GeSb4STe6 (space group P-3m1) / PET-MAD-S 1.6 (machine-learned potential) (remark: doubtful: it includes the strain energy of another functional's geometry) / enthalpy of formation -0.15 eV atom⁻¹